First-principles data

Task: estimate the SevenNet-l3i5 (machine-learned potential) result for Ti4RhCo in P4/mmm.
Answer: mean atomic volume 15.1 A^3/atom

Q: What does PBEsol give for WRh4Pt4 in I4/mmm?
A: The mean atomic volume is 14.3 A^3/atom.

Task: estimate the MACE-MPA-0 (machine-learned potential) result for CsRhSe2 in R-3m.
Answer: mean atomic volume 26.1 A^3/atom

Task: estimate the PET-MAD-S 1.6 (machine-learned potential) result for ordered Cs2N3Br0.5Cl0.5 in Cmmm.
Answer: mean atomic volume 27.0 A^3/atom

Q: What does LDA give for Ti2NiAs in P2_1/m?
A: The mean atomic volume is 14.1 A^3/atom.

Task: estimate the HSE06 result for Au3Zn5Cu3 in Cm.
Answer: mean atomic volume 14.5 A^3/atom

Q: What does r2SCAN+D3(BJ) give for In2SeS4 in C2/m?
A: The mean atomic volume is 24.5 A^3/atom.

Q: What does r2SCAN give for PtZnIn in F-43m?
A: The mean atomic volume is 19.6 A^3/atom.

Q: What does PET-MAD-S 1.6 (machine-learned potential) give for FrAg2CuTeS in Cm?
A: The mean atomic volume is 34.6 A^3/atom.

Q: What does HSE06 give for tristrontium dibismuthide (Sr3Bi2) in R-3c?
A: The mean atomic volume is 46.3 A^3/atom.

Q: What does PBEsol give for TaRu2 in Fd-3m?
A: The mean atomic volume is 15.1 A^3/atom.

Task: estimate the HISS result for La2YBiTe2 in C2.
Answer: mean atomic volume 33.1 A^3/atom